1. GeHfN₈Si₄ [I-4, no. 82]: PBE0@PBE calculated bandgap energy 4.5 eV
2. Ta5W2C7 [R-3m], at 2.5 GPa: r²SCAN density of electronic states g(E) within roughly 0.4 eV on either side of the Fermi level 0.342 states/eV per atom
3. Al₃Cu₄PtRu₄ [Cm, no. 8], -2% isotropic strain within the (001) plane: GGA-PBE first-shell Pt bond distance (max.) 2.766 Å, perpendicular strain ε_⊥ along the (001) normal 2.322 %
4. GeO₈Si₂Sn [C2, no. 5]: LDA volume 14 A^3/atom
5. Cu3PTe4 [I-42m]: r²SCAN volume 26 A^3/atom
6. MgPb₂Se₆Zn₃ [P31m, no. 157]: HSE calculated bandgap energy 1.2 eV
7. CoFe₂Pt [Cmcm, no. 63], applied [010]–[100] shear of +1.5%: GGA-PBEsol density of electronic states g(E) within roughly 0.2 eV on either side of the Fermi level 0.822 states/eV per atom, spin polarisation of the electronic states near the Fermi level -52.72 %, largest atomic spin magnetic moment 2.672 μB, strain energy 0.908 meV per atom, shear stress 1.642 GPa
8. S₈Ta₃W [Cmmm, no. 65]: WC density of electronic states g(E) within roughly 0.4 eV on either side of the Fermi level 0.534 states/eV per atom
9. La2Ag4LiMg [P4/mmm]: PET-MAD-S 1.6 (machine-learned potential) (remark: without LO-TO splitting) highest-frequency Γ mode without LO–TO splitting 223 cm⁻¹
10. K₄S₄Sn [P-43m, no. 215], -1.5% isotropic strain within the (001) plane: RPBE (remark: doubtful) reciprocal of the direction-averaged inverse hole effective mass 6.004 m₀
11. L10 FeNi [P4/mmm, no. 123], input structure: Cmmm, No. 65: EAM (force field) energy difference ΔE with respect to the P4/mmm phase 0.00 meV per atom
12. Cl₆Rb₂W [Fm-3m, no. 225]: PET-OMAD-S (machine-learned potential) longitudinal acoustic velocity (polycrystalline average) 2.491 km/s, v_t (polycrystal) 1.470 km/s, Debye temperature Θ_D from the average sound velocity 162.6 K
13. manganese orthosilicate [Fd-3m, no. 227], lattice fixed to that of Co₂SiO₄: AM05 net magnetic moment μ 1.3 μB per atom
14. CuGaSn2O6 [Pmm2]: MACE-MPA-0 (machine-learned potential) (remark: without LO-TO splitting) highest-frequency Γ mode without LO–TO splitting 668 cm⁻¹
15. HfN₂Zr [C2/m, no. 12], -3% strain applied along the [001] axis: GGA-PBE density of electronic states g(E) within roughly 0.2 eV on either side of the Fermi level 0.271 states/eV per atom, strain energy 15.27 meV per atom, uniaxial stress (+ tensile, − compressive) -13.62 GPa
16. WMo3S6Se2 [Cm], at 4 GPa: PBE0@PBE calculated bandgap energy 1.7 eV
17. GeSn4 [R-3m], -1.2% uniaxial strain along [010]: GGA-PBEsol lattice parameter a 4.508 Å, c 55.40 Å, ρ_calc 5.637 g/cc, mean NN distance 2.717 Å, distance from tin to the closest atom in its first coordination shell 2.651 Å, first-shell Sn bond distance (max.) 2.833 Å
18. InAlSb2 [Cm], +1.5% biaxial strain in the (010) plane: HSE06@PBE calculated E_g (direct) 0.893 eV
19. rock-salt InN [Fm-3m], +1.5% biaxial strain in the (001) plane, other dimensions held: GGA-PBEsol (remark: doubtful) density of electronic states g(E) within roughly 0.2 eV on either side of the Fermi level 0.018 states/eV per atom, strain energy 6.529 meV per atom
20. S₄Se₂Sn₂Zr [P3m1, no. 156]: PBE+D3(BJ) volume 23 A^3/atom
21. PdCd3 [Pm-3m]: GGA-PBE volume 19 A^3/atom
22. In₄O₇V₂ [P-3m1, no. 164]: r²SCAN calculated E_g (direct) 0.591 eV
23. PbS₃Ti [R3m, no. 160], +1% strain applied along the [11-20] axis: rev-vdW-DF2 volume 22 A^3/atom
24. BiSbTe₃, 2D sheet, +3.2% equibiaxial in-plane strain: PBE+rVV10L E_vac − E_VBM 5.3 eV